DFT results

LuScNi<sub>2</sub>B<sub>8</sub> (#38) by GGA-PBEsol → atomic volume 8.8 Å^3/atom
HfRe<sub>2</sub>Si (#225) by r²SCAN → flat-surface solar absorptance 45 %, quasi-static Q<sub>LSPR</sub> (−ε<sub>1</sub>/ε<sub>2</sub>) at 800 nm 0.75, R(800 nm) 58 %, visible light transmittance of a film 10 nm thick 49 %
lithium titanium phosphate (#167) by r2SCAN+rVV10 → ΔE<sub>f</sub> -2.81 eV/atom
InNbTe<sub>2</sub> (#187) by r²SCAN → photon-energy span of the hyperbolic band 0.10 eV, CIELAB chroma C*<sub>ab</sub> 5, color coordinate L* 69, CIE a* 5, CIE b* 1, smallest principal plasma frequency ħω_p 2.32 eV